compound; space group; functional; calculated band gap [eV]
TaBa2O3N; Cmme; DD-r²SCANH with spin-orbit coupling; 2.49